Within DFT-r2SCAN, the (011) facet of CuP$_{15}$ (space group No. 4) is found to have a surface energy of 0.10 J/m2. Within r²SCAN+U, Ni$_{15}$VSi$_{8}$O$_{32}$ (space group No. 166) is found to have a volume of 9.4 Å³/atom. La2Th (space group P-3m1) was studied in r²SCAN+rVV10, where its volume equals 34.2 Å³/atom. rhombohedral RuSnBi12Y2O24 (space group R-3) was studied in DFT-r2SCAN, where its volume equals 16.8 Å³/atom. Within HSEsol, La4Er2O9 (space group C2/m) is found to have a formation energy of -3.66 eV/atom. The (10-2) facet of BiTeSe$_{4}$ (space group No. 10) was studied in optB86b-vdW, where its surface energy equals 0.35 J/m2. CdZnSn2N4 (space group Pmn21) was studied in r²SCAN+rVV10, where its bulk modulus equals 146 GPa. The (101) facet of ScPt$_{2}$In$_{2}$ (space group No. 59) was studied in the study of adsorption in HSE06+D4 (starting from r²SCAN's structures), where its adsorption energy of H by HSE06+D4 equals -0.60 eV, its adsorption energy of S by HSE06+D4 equals -2.03 eV and its adsorption energy of H less that of S by HSE06+D4 equals 1.43 eV. Within r²SCAN+rVV10, ZnGaSbTe (space group No. 25) is found to have a formation energy of -0.30 eV/atom. Within DFT-HSE06, CdBeSe$_{2}$ (space group No. 122) is found to have a computed least direct gap of 2.81 eV. Li$_{6}$MgTe$_{4}$ (space group No. 63) was studied in DFT-r2SCAN, where its bulk modulus equals 25 GPa. Cu5InSi2Se8 (space group C2) was studied in r²SCANh, where its computed band gap equals 1.11 eV. Ra$_{2}$Ba$_{2}$O(O$_{2}$)$_{3}$ (space group No. 12) was studied in r²SCAN+rVV10, where its density equals 6.97 g/cm³, its energy above competing phases equals 12 meV/atom and its cohesive energy equals 4.73 eV/atom. TiS$_{3}$ (titanium trisulfide) (space group No. 11) was studied in r²SCAN+D3, where its exfoliation energy equals 26.1 meV/Å² and its exfoliation energy without the dispersion term equals 4.7 meV/Å². Within r²SCAN+rVV10, CuBS$_{2}$ (space group No. 29) is found to have a net magnetic moment of 0.00 μB/atom. Within DFT-r2SCAN, MgCN$_{2}$ (magnesium cyanamide) (space group No. 166) is found to have a bulk modulus of 106 GPa.